crystal  symmetry  method  partial DOS of Th 6d states at E_F per eV and Th atom  partial DOS of Th 5f states at E_F per eV and Th atom  partial DOS of Mn 3d states at E_F per eV and Mn atom  partial DOS of Ge 4s states at E_F per eV and Ge atom  partial DOS of Ge 4p states at E_F per eV and Ge atom  partial DOS of C 2p states at E_F per eV and C atom
Th2Mn2Ge2C  C2/m  DFT-r2SCAN  0.45  0.15  0.43  0.012  0.15  0.094